Ti4Ir3RhSb4 in P-43m, #215 by DFT (PBEsol) → bulk modulus 169 GPa
La3Y3Mg2InAl3 in Imm2, #44 by DFT (PBEsol) → bulk modulus 54 GPa